{"formula": "HfNi6Si6", "sg": "P6/mmm", "case": "(10-11)-oriented surface, 7.4 Å film", "xc": "SOGGA", "work function [eV]": 4.9}
{"formula": "HfZrBi", "sg": "Pnma", "case": "(100)-oriented surface, 11.2 Å film", "xc": "r2SCAN+SOC", "work function [eV]": 3.2}
{"formula": "ScNbSi", "sg": "P4/nmm", "case": "(100) surface, 9.6 Å film", "xc": "TASK", "work function [eV]": 3.3}
{"formula": "Sc3In2Se6", "sg": "C2/m", "case": "(010)-oriented surface, 17.3 Å film", "xc": "DFT-LDA", "work function [eV]": 5.1}
{"formula": "ZrIr", "sg": "Cmcm", "case": "(001)-oriented surface, 8.6 Å film", "xc": "vdW-DF3-opt2", "work function [eV]": 4.4}
{"formula": "RuNi2Cu", "sg": "P-6m2", "case": "(11-20)-oriented surface, 3.8 Å film", "xc": "HSE", "remark": "doubtful", "work function [eV]": 4.2}
{"formula": "WGe2", "sg": "Pnma", "case": "(100) surface, 9.5 Å film", "xc": "GGA-PBEsol", "work function [eV]": 5.0}
{"formula": "PrMn2Ge2", "sg": "I4/mmm", "case": "(100)-oriented surface, 3.9 Å film", "xc": "GGA-PBEsol", "work function [eV]": 4.0}
{"formula": "NbCoB2", "sg": "Pnma", "case": "(010)-oriented surface, 4.7 Å film", "xc": "HSE", "work function [eV]": 4.5}
{"formula": "MnIr3Al2", "sg": "P-3m1", "case": "(10-10)-oriented surface, 14.7 Å film", "xc": "DFT-LDA", "work function [eV]": 5.0}
{"formula": "LaY2RhPd2Sn3", "sg": "Amm2", "case": "(010) surface, 19.4 Å film", "xc": "r²SCAN", "work function [eV]": 3.2}
{"formula": "YTi2Co2", "sg": "I4/mmm", "case": "(100) surface, 8.2 Å film", "xc": "BEEF-vdW", "work function [eV]": 3.9}
{"formula": "Rh2B", "case": "(001) slab, about 8 Å thick, with Ru for the outermost Rh", "xc": "r²SCAN", "work function [eV]": 5.0}
{"formula": "MnCoGa", "sg": "I4mm", "case": "(110)-oriented surface, 10.4 Å film", "xc": "HSEsol", "remark": "doubtful: the run may have ended in a false, metastable or unconverged electronic or spin state", "work function [eV]": 4.8}
{"formula": "HfTaN", "sg": "P4/nmm", "case": "(100)-oriented surface, 8.2 Å film", "xc": "r2SCAN+D3(BJ)+SOC", "work function [eV]": 3.4}
{"formula": "Nb2C", "sg": "P-3m1", "case": "(11-20) surface, 6.2 Å film", "xc": "optB88-vdW", "work function [eV]": 3.2}
{"formula": "SrScPt2Zn", "sg": "I-4m2", "case": "(100)-oriented surface, 8.3 Å film", "xc": "HSE", "work function [eV]": 3.3}
{"formula": "Sc3NiZn2", "sg": "P4/mmm", "case": "(101)-oriented surface, 12.3 Å film", "xc": "r²SCAN", "work function [eV]": 3.2}
{"formula": "NiCuIn4", "case": "(101) film, about 7 Å thick ({111} on the underlying cubic axes)", "xc": "optPBE-vdW", "work function [eV]": 4.3}
{"formula": "HfTaNb", "sg": "I4mm", "case": "(100)-oriented surface, 8.4 Å film", "xc": "r²SCAN", "work function [eV]": 3.4}
{"formula": "NiCu2Al2", "case": "(010) slab, about 7 Å thick ({001} on the underlying tetragonal axes), with Ga for the outermost Al", "xc": "DFT-LDA", "work function [eV]": 4.8}
{"formula": "TaSn3S6Se2", "case": "neutral missing S atom (v_S) (site 6 of 6) in a sheet, 36-atom cell", "xc": "GGA-PBEsol", "work function [eV]": 5.2}
{"formula": "AuO", "sg": "C2/c", "case": "(001) surface, 10.2 Å film", "xc": "r2SCAN+rVV10", "work function [eV]": 6.0}
{"formula": "Ba5Bi2O2", "sg": "C2/m", "case": "(010)-oriented surface, 5.5 Å film", "xc": "GGA-PBEsol", "work function [eV]": 2.1}
{"formula": "Sc6In2O", "sg": "Fm-3m", "case": "(111)-oriented surface, 5.1 Å film", "xc": "GGA-PBEsol", "work function [eV]": 3.9}
{"formula": "YInSn", "sg": "P3m1", "case": "(11-20) surface, 4.6 Å film", "xc": "GGA-PBEsol", "work function [eV]": 4.3}
{"formula": "PdZrWSe6", "case": "neutral Se vacancy (site 2 of 6) in a sheet, 27-atom cell", "xc": "GGA-PBEsol", "remark": "doubtful", "work function [eV]": 5.1}
{"formula": "MoAlSb", "sg": "I4mm", "case": "(100) surface, 3.4 Å film", "xc": "r²SCAN", "work function [eV]": 4.3}
{"formula": "TiRhCu", "sg": "I4mm", "case": "(110)-oriented surface, 6.7 Å film", "xc": "HSE", "work function [eV]": 4.4}
{"formula": "La2Cu2O5", "sg": "C2/m", "case": "(100) surface, 12.2 Å film", "xc": "GGA-PBEsol", "remark": "doubtful", "work function [eV]": 4.5}
{"formula": "Zr4AuAg", "sg": "P4/mmm", "case": "(110)-oriented surface, 4.6 Å film", "xc": "HSE", "work function [eV]": 4.0}
{"formula": "YPd2Si", "sg": "P63/mmc", "case": "(10-10)-oriented surface, 11.0 Å film", "xc": "r2SCAN+rVV10", "work function [eV]": 3.5}